DFT results

Calculations on a neutral P vacancy in SnCuPF in P4/mmm (32-atom cell, from the pure elements) with DFT-PBE yield a defect formation energy of 0.93 eV.

With LAK, we obtain for neutral Se on the S site (Se_S) (site 1 of 2) in GeSSe in P3m1 (relative to the pure elements, supercell of 24 atoms) (remark: doubtful: it includes the strain energy of another functional's geometry) a defect formation energy of 0.37 eV.

With DFT-PBE, we obtain for a neutral O vacancy (next to 1 Ga) in BaLaGaO4 in I4mm (35-atom cell, from the pure elements) a defect formation energy of 4.52 eV.

With PET-MAD-S 1.6 (machine-learned potential), we obtain for a neutral O-site vacancy (V_O) (next to 2 Mo) in molybdic anhydride in Pnna (32-site supercell, μ_Mo at the Mo-rich limit) a defect formation energy of 1.08 eV.

Calculations on a neutral Ru-on-La antisite in C15 LaRu2 in Fd-3m (24-atom cell, Ru-rich) with r2SCAN+rVV10 (remark: doubtful: it includes the strain energy of another functional's geometry) yield a defect formation energy of 2.13 eV.

Calculations on neutral Li in an interstitial position (Liᵢ) in ordered Ga₀.₅Al₁.₅O₃ in R3 (relative to the pure elements, supercell of 40 atoms) with SevenNet-l3i5 (machine-learned potential) yield a defect formation energy of 0.54 eV.

Calculations on a neutral Nb-site vacancy (v_Nb) (site 1 of 2) in Nb₂VN₃ in Pmn2₁ (relative to the pure elements, supercell of 24 atoms) with DFT-r2SCAN (remark: doubtful: it includes the strain energy of another functional's geometry) yield a defect formation energy of 4.74 eV.

With DFT-PBEsol, we obtain for a neutral O-site vacancy (V_O) (6-fold site) in ordered SrZr₀.₅Ti₀.₅O₃ in I4/m (relative to the pure elements, supercell of 30 atoms) a defect formation energy of 6.26 eV.

With DFT-PBEsol, we obtain for a neutral native Cu interstitial (Cuᵢ) in Th₂Cu in I4/mcm (24-site supercell, μ_Th at the Th-rich limit) a defect formation energy of 1.81 eV.

Calculations on a neutral native Cu interstitial (Cuᵢ) in copper in I4/mmm (-0.8% biaxial (001) strain, 27-atom supercell, elemental reference states) with EAM (force field) yield a defect formation energy of 4.19 eV.

Calculations on neutral H in an interstitial position (Hᵢ) in 2H-moly disulfide ((0001) biaxial strain ε = +2.4%, 24-atom cell, Mo-rich limit) with r2SCAN+rVV10 (remark: doubtful: it includes the strain energy of another functional's geometry) yield a defect formation energy of 1.63 eV.

With MACE-MPA-0 (machine-learned potential), we obtain for a neutral As-site vacancy (V_As) in ThCr2Si2-type BaPd₂As₂ in I4/mmm (relative to the pure elements, supercell of 25 atoms) a defect formation energy of 1.12 eV.

Calculations on a neutral O-site vacancy (V_O) (site 3 of 6) in NbZr₃O₈ in Pmm2 (relative to the pure elements, supercell of 24 atoms) with rVV10 (remark: doubtful: it includes the strain energy of another functional's geometry) yield a defect formation energy of 5.43 eV.

With DFT-r2SCAN, we obtain for a neutral Cu-on-Ag antisite in AgCuAl3 in P3m1 (30-atom cell, from the pure elements) a defect formation energy of -0.59 eV.

With MACE-MPA-0 (machine-learned potential), we obtain for a neutral O vacancy (site 3 of 6) in MgCd3Zn2O6 in P3m1 (36-atom cell, from the pure elements) a defect formation energy of 3.56 eV.

With vdW-DF, we obtain for a neutral O vacancy (next to 4 Mg and 2 Zn) in Mg4ZnO5 in C2/m (30-atom cell, from the pure elements) (remark: doubtful: it includes the strain energy of another functional's geometry) a defect formation energy of 5.91 eV.

Calculations on a neutral Ga-site vacancy (V_Ga) (site 2 of 2) in InGa₂Sb₃ in P3m1 (relative to the pure elements, supercell of 24 atoms) with PBE+D3 (remark: doubtful) yield a defect formation energy of 2.06 eV.

Calculations on neutral S on the Se site (S_Se) in HfReS₂Se₂ in P-6m2 (relative to the pure elements, supercell of 24 atoms) with PET-OMat-S (machine-learned potential) (remark: doubtful: it includes the strain energy of another functional's geometry) yield a defect formation energy of -0.55 eV.

With PBE+D3(BJ), we obtain for a neutral Mo-site vacancy (V_Mo) in TiMoS₄ in P-6m2 (relative to the pure elements, supercell of 24 atoms) a defect formation energy of 6.90 eV.

Calculations on a neutral Se vacancy (site 1 of 2) in Cd2SSe in R3m (32-atom cell, from the pure elements) with optB88-vdW (remark: doubtful: it includes the strain energy of another functional's geometry) yield a defect formation energy of 2.23 eV.

Calculations on neutral In on the Ga site (In_Ga) (site 2 of 6) in ordered In₀.₂₅Ga₀.₇₅As₀.₅P₀.₅ in Pm (relative to the pure elements, supercell of 32 atoms) with PET-MAD-S 1.6 (machine-learned potential) yield a defect formation energy of 0.28 eV.

Calculations on a neutral Si-site vacancy (V_Si) in HgZnSiSe₄ in I-4 (relative to the pure elements, supercell of 35 atoms) with DFT-PBE yield a defect formation energy of 2.58 eV.

Calculations on a neutral Ta-on-Ti antisite in TaNbTiN3 in P3 (36-atom cell, from the pure elements) with RPBE (remark: doubtful: it includes the strain energy of another functional's geometry) yield a defect formation energy of 0.52 eV.

With DFT-PBEsol, we obtain for neutral Te on the Se site (Te_Se) in Pb₃CdSe₂Te₂ in R-3m (relative to the pure elements, supercell of 32 atoms) a defect formation energy of 0.43 eV.

Calculations on neutral Ti on the Ca site (Ti_Ca) in cubic perovskite calcium titanium trioxide (relative to the pure elements, supercell of 40 atoms) with DFT-PBE (remark: doubtful: it includes the strain energy of another functional's geometry) yield a defect formation energy of 4.37 eV.

Calculations on a neutral Sn-site vacancy (V_Sn) in Sn₂CSi₅ in Cmm2 (relative to the pure elements, supercell of 32 atoms) with DFT-PBE (remark: doubtful: it includes the strain energy of another functional's geometry) yield a defect formation energy of 0.83 eV.

With DFT (LDA), we obtain for neutral Ar in an interstitial position (Arᵢ) in germanium-IV (relative to the pure elements, supercell of 32 atoms) (remark: doubtful: it includes the strain energy of another functional's geometry) a defect formation energy of 2.97 eV.

With vdW-DF-cx, we obtain for a neutral O-site vacancy (V_O) (site 2 of 4) in CdZn₆O₇ in C2/m (relative to the pure elements, supercell of 42 atoms) (remark: doubtful: it includes the strain energy of another functional's geometry) a defect formation energy of 4.12 eV.

Calculations on a neutral O vacancy (site 2 of 6) in Hf3Zr3N4O6 in Cm (32-atom cell, from the pure elements) with MACE-MPA-0 (machine-learned potential) yield a defect formation energy of 6.31 eV.

With DFT-PBEsol, we obtain for a neutral Zr vacancy in HfZrO4 in Pmn21 (24-atom cell, from the pure elements) a defect formation energy of 17.28 eV.

With PBE+D3, we obtain for a neutral Sn-on-Ge antisite in Sn2GeSi in R3m (28-atom cell, from the pure elements) (remark: doubtful: it includes the strain energy of another functional's geometry) a defect formation energy of 0.28 eV.

With DFT-PBE, we obtain for a neutral Sn-on-Mn antisite in ilmenite-type MnSnO3 in R-3 (40-atom cell, from the pure elements) a defect formation energy of 1.43 eV.